DFT results

formula; symmetry; case; theory; remark; result
MoO2Cl2 + SiI3 → MoO2Cl + SiClI3 reaction with all species adsorbed on the Si-terminated (112) surface of the tetragonal phase of MoSi2; -; -; harmonic transition-state theory on r²SCAN+rVV10//rev-vdW-DF2; "the same calculation in rev-vdW-DF2 missed its lab check on barriers; the surface itself rearranges; an adsorbate has partly split; close to its periodic image, so may depend on the cell's size; only an estimate, as no saddle converged"; lg(k_rev/s⁻¹) at 300 °C, site-normalised, unit coverages -5.4
gaseous CH3CH(CH3)CH(CH3)CH3; -; 10 Pa in 100 Pa of N2; unimolecular rate theory on r²SCAN-D4//PBE0-D3(BJ); "the same calculation in ωB97M-V missed its lab check on main-group rates; faster routes may be missing"; "decadic logarithm of the maximum total rate coefficient for single-step unimolecular decomposition in s⁻¹ at 100 °C -21.2; decadic logarithm of the maximum total rate coefficient for single-step unimolecular decomposition in s⁻¹ at 200 °C -12.3; decadic logarithm of the maximum total rate coefficient for single-step unimolecular decomposition in s⁻¹ at 300 °C -6.5; decadic logarithm of the maximum total rate coefficient for single-step unimolecular decomposition in s⁻¹ at 400 °C -2.5; temperature at which the upper bound on the total single-step unimolecular decomposition rate constant reaches 0.01 s⁻¹ 415 °C"
am-Al2O3 with a surface OH concentration of 7.2 per nm²; -; "surface O atom (bonded to H and Al, and to Si of the adsorbate; 0.1 Å below the adsorbate-free surface's top heavy atom) beside intact adsorbed SiH3Cl, coverage 0.90 per nm²"; r²SCAN ΔSCF on r²SCAN+rVV10 geometries; "its lab check passed, but had no case like this; one small patch, and a learned potential made the glass; the surface is metastable, as it has a lower form; a bond of the surface opens"; "O 1s XPS binding energy referred to the vacuum level of the surface before adsorption and calibrated to a single measured peak 538.15 eV; binding energy offset of the oxygen 1s photoemission peak from the substrate's own peak 2.12 eV; initial-state contribution to the O 1s core-level shift relative to the substrate peak 1.31 eV; final-state contribution to the O 1s core-level shift relative to the substrate peak 0.81 eV"
the reaction Co(CO)2(NO)* → Co(CO)2* + NO* on Co/Si-terminated CoSi2(110); -; -; RPBE//rev-vdW-DF2; this method puts whole depositions too far uphill; reaction energy for separately adsorbed reactants and products -0.31 eV
zinc-blende GaAs; F-43m; Sn on As's site, charge -1, no free-carrier scattering, 1e20 defects/cm³; PBEsol (partly with r²SCAN force constants) + T-matrix and Boltzmann transport; "the same calculation in r2SCAN missed its lab check on dopants that give free carriers; the defect's scattering is probably a little low"; "phonon thermal conductivity kph at 300 K for a Casimir length of 20 nm 5.20 W/(m K); phonon thermal conductivity kph at 300 K for a Casimir length of 100 nm 10.2 W/(m K); phonon thermal conductivity kph at 300 K for a Casimir length of 1000 nm 18.2 W/(m K)"
ScAl; Pm-3m, no. 221; interstitial F (F_{i}) diffusion; r²SCAN+rVV10 + harmonic transition-state theory on rescaled r²SCAN geometries and vibrations; not checked against measurements; "base-10 logarithm of the diffusivity D (m²/s) at 100 °C -21.7; base-10 logarithm of the diffusivity D (m²/s) at 400 °C -15.1; base-10 logarithm of the diffusivity D (m²/s) at 800 °C -12.1; diffusion Ea (local Arrhenius slope, 400 °C) 1.09 eV; log₁₀ of the diffusivity prefactor in m²/s at 400 °C -6.9"
polar orthorhombic (Pca21) Hf0.5Zr0.5O2 with Dy on 6.25% of the cation sites and compensating vacancies on 1.56% of the O sites; -; stress-free, one quasi-random Hf15Zr15Dy2O63 cell; PBEsol; not checked against measurements; direction-averaged optical permittivity 5.25
gaseous CuO2; -; name: copper dioxide; r²SCAN-D4//ωB97X-D3(BJ); "not checked against measurements; the double hybrid and the other functionals disagree; a ground state's spin is unsure"; "ionization energy without geometry relaxation 11.05 eV; EA_vert 3.49 eV; adiabatic electron affinity (EA_a) 3.48 eV"
diamond cubic Si; Fd-3m; Ge on Si's site next to interstitial Co, charge +1, spin 1, about C2v symmetry, nucleus: Co with 9 Si at 2.42 to 2.75 Å and 1 Ge at 2.77 Å, part of the defect and with the most spin; HSE06; not checked against measurements; "CQ(⁵⁹Co) 2.78 MHz; asymmetry parameter η 0.32"
otherwise uncovered (2×1) Si(001) with SB steps in the rebonded configuration; -; reaction CH3* + H* → CH4(g) (recombinative desorption) at the two atoms of the upper terrace's last dimer (Ge-CH3 and Ge-H), 4.73 nm² cell; rev-vdW-DF2//r²SCAN+rVV10; "r2SCAN+rVV10 missed its lab check on barriers; a higher saddle may lie on the way; a structure isn't fully relaxed; other bonds change too; the steps were kept buckled, though a level form with spins is lower in some methods; the surface rearranged as it relaxed"; backward barrier from the adsorbed products 1.53 eV
one rhodium atom on free-standing monolayer 1H-MoSe2 with oxygen in place of one selenium of the upper face; -; -; HSE06+rVV10 on r²SCAN+rVV10 geometries; not checked against measurements; "Eb(top→bottom) through the sheet, referenced to the landing site 1.62 eV; penetration barrier from below, relative to the landing site 1.75 eV"
wurtzite Ga0.75Sc0.25N alloyed with Y at 12.5% of the cation sites; -; stress-free, one quasi-random Ga30Sc12Y6N48 cell; LDA; not checked against measurements; piezoelectrically stiffened longitudinal sound velocity along the c axis 6.63 km/s
gas-phase reaction Si(CF3)Cl3 → SiCl3 + CF3; -; -; a collision-limit estimate on r²SCAN-D4//PBE0-D3(BJ); not checked against measurements; "log10 of the upper-bound first-order rate constant (s⁻¹) in the high-pressure limit at 200 °C -15.5; log10 of the upper-bound first-order rate constant (s⁻¹) in the high-pressure limit at 300 °C -9.4; log10 of the upper-bound first-order rate constant (s⁻¹) in the high-pressure limit at 400 °C -5.1"
SiH adlayer on Si-terminated NbSi2(10-12); -; 1.53 nm² cell; r²SCAN+rVV10//rev-vdW-DF2; "not checked against measurements; the surface itself rearranges; at best metastable in rev-vdW-DF2"; ΔEf per adsorbate at 15.0 nm^-2 vs. SiH4(g) and H2(g), mean -0.05 eV
InGaZnO4 (amorphous, low density, 4.75 g/cm³); -; "O atom (bonded to 1 In, 1 Ga and 1 Zn; 3.92 Å from the defect) at interstitial H (charge +1; as a hydroxyl; nearest metals Ga at 2.5 Å, Ga at 2.7 Å, In at 2.8 Å, Ga at 3.3 Å and Ga at 3.9 Å)"; r2SCAN; "not checked against measurements; a learned potential made the glass; includes a lasting rearrangement of the glass; without the cell's charged background, about 0.2 eV higher per unit of positive charge; with the core hole its sign may differ"; "initial-state O 1s core-level binding energy shift relative to the O average in the defect-free film -0.34 eV; initial-state contribution to the O 1s binding energy shift, referenced to the same atom with no defect present -0.23 eV"
CuAu-ordered Ga0.5Al0.5As; -; point defect Si_{i}, an ordered alloy; r²SCAN with HSE06 band edges; "a charge may not be stable; a lower state may be missing; the guest may have taken a host atom's site; an unsure finite-size correction"; "transition level (2+/4+) above Ev 0.19 eV; transition level (2+/4+) below Ec 1.65 eV"
gaseous RhH(SiHCl2)(acac)(CO); -; acac: acetylacetonate; ωB97X-D3(BJ); -; molecular dipole moment 4.01 D
SiCH3 adsorbed on C-precovered Mo(110) with 12.5 C atoms per nm²; -; 1.12 nm² cell; rev-vdW-DF2; "the surface itself rearranges; the layer rearranges into a lower form than its reference; the layer has a lower arrangement that the search missed; may include a further rebuilding of the surface"; "Bader charge on the adsorbate (net) -0.43 e; work-function difference between the surface with and without the adsorbate -0.21 eV; highest harmonic vibrational frequency of the adsorbate 3037 cm-1"
gas-phase reaction Cr(thd)3 → Cr(thd)2 + thd; -; thd: 2,2,6,6-tetramethyl-3,5-heptanedionato; ωB97M-V//PBE0-D3(BJ); not checked against measurements; "bond dissociation enthalpy (BDE) at 298 K 350.0 kJ/mol; Gibbs free energy change of the reaction at 298 K and 1 bar 277 kJ/mol; Gibbs free energy change of the reaction at 500 K and 1 bar 226 kJ/mol; Gibbs free energy change of the reaction at 700 K and 1 bar 175 kJ/mol"
cubic Sc2O3; Ia-3, no. 206; point defect Al_{Sc}, in its lowest form at each charge; HSE06; not checked against measurements; "Ω_rel at q = 0 -8.3 Å³; rate of change of formation energy with (001) in-plane biaxial tensile strain at charge 0 106 meV/%; strain derivative of the defect formation energy for uniaxial stress along [110] (tensile strain positive), charge state 0, minimum over defect orientations 33 meV/%; rate of change of the formation energy with uniaxial-stress tensile strain along [110], q = 0, highest value over orientations 48 meV/%"
clean Ru(0001) surface; -; "(ethylcyclopentadienyl)(pyrrolyl)ruthenium adsorbed on a full inhibitor layer of acetic acid (bound by AcOH → C2H3O2* + ½ H2; 7.6 per nm²), 1.57 nm² cell"; transition-state theory on r²SCAN+rVV10; "not checked against measurements; with estimated vibrations"; 150 °C rate constant for desorption as the intact molecule, as log10(k/s⁻¹) 12.8
chlorinated monoclinic HfO2(-111), with 9.2 Cl per nm²; -; reaction Hf(Me2amd)3* + Cl* → Hf vacancy + HfCl(Me2amd)3(g) (Me2amd = N,N'-dimethylacetamidinate) at a top Hf atom (originally bonded to 4 O and 3 Cl), 1.31 nm² cell; ωB97M-V//r²SCAN+rVV10; "not checked against measurements; includes the strain of a crowded layer; may include a rearrangement of the surface"; energy to desorb the etch product 2.31 eV
a-Nb2O5; -; one Ne atom, at one cell's lowest site, centred 2.77 Å from the nearest atom of the undisturbed glass, closest contact Ne to O 2.82 Å; rev-vdW-DF2 on r²SCAN+rVV10 geometries; "not checked against measurements; a learned potential made the glass"; solution energy E_sol (gas-phase reference, negative = bound) -0.04 eV
rutile TiO2; P42/mnm; Na on Ti's site, with the pure elements as reservoirs; r²SCAN with HSE06 band edges; not checked against measurements; "defect formation energy with EF halfway between the VBM and CBM 6.87 eV; equilibrium charge state for a mid-gap Fermi level -3 e"